Calculated properties

formula; symmetry; system; functional; enthalpy relative to the Fm-3m structure [meV/atom]
ScPb₂TaO₆; P2₁/c; at 6 gigapascals; PET-OMAD-S (machine-learned potential); -22.69